DFT results

| Formula | Symmetry | Case | Functional | Remark | Result | lab value |
|---|---|---|---|---|---|---|
| PbTiHfN | P-6m2, #187 | - | r²SCAN | - | incompressibility 131 GPa | - |
| Mo2ClF24P | Fm-3m, #225 | - | optB86b-vdW | - | volume per atom 17 A^3/atom | - |
| Pt6LaSrP2 | P4/nmm, #129 | - | r²SCAN | - | volume per atom 18 A^3/atom | - |
| GaPO4 | P2/c | - | a search for surface states (r2SCAN) | - | theoretical total extent of surface states into the band gap 0.44 eV; theoretical extent of occupied surface states into the band gap 0.05 eV; theoretical energy depth to which empty surface states extend into the bandgap 0.38 eV | - |
| BaB2O4 | R-3, #148 | - | r²SCAN | - | density ρ 3.70 g cm⁻³; energy above the convex hull of competing phases 10 meV/atom; cohesion energy 6.58 eV per atom | BaB2O4 (β, R3c): density 3.85 g/cm³ (single crystal) |
| Cr2VC2 | Cmcm, #63 | - | r²SCAN | - | highest magnetic moment on any atom 1.83 μ_B; saturation magnetisation μ_0M_s 0.00 T; magnitude of the spin polarization at the Fermi level 0.00 %; energetic preference for ferromagnetism over the lowest-lying alternative ordering -116.9 meV per magnetic atom | - |
| Hf6Rh7As3Te4 | R3 | (12-32) surface | r²SCAN | may be polar | surface energy γ 1.5 J/m2 | - |
| C15 ZrZn2 | Fd-3m | (311) surface | r²SCAN | - | work function 4.0 eV | - |
| ThTb6Se8 | Fm-3m, #225 | - | r²SCAN | - | shear modulus μ 40 GPa; tensile modulus 103 GPa | - |
| MgCd2ZnTe4 | P-4m2 | - | r²SCAN | - | shear modulus μ 16 GPa; tensile modulus 42 GPa | - |
| Hf12Nb37Ge23 | Pm | - | r²SCAN | - | volume per atom 18 A^3/atom | - |
| V3Sc2O6 | Pnma, #62 | - | r2SCAN+U | - | volume per atom 11 A^3/atom | - |
| CdPtO4H2 | C2/m, #12 | - | HSE06 | - | theoretical band gap 3.5 eV | - |
| Rb11SbTe4 | I4/m | - | r2SCAN+rVV10 | - | magnetization M 0.0 μ_B/atom | - |
| AlGaBeO4 | R-3, #148 | - | r²SCAN | - | incompressibility 167 GPa | - |
| BiAs | Pnma, #62 | - | r2SCAN+rVV10 | - | barrier height for layer gliding 3.53 meV Å⁻²; interlayer slip barrier (harder-to-shear interface if there are two) 3.53 meV Å⁻² | - |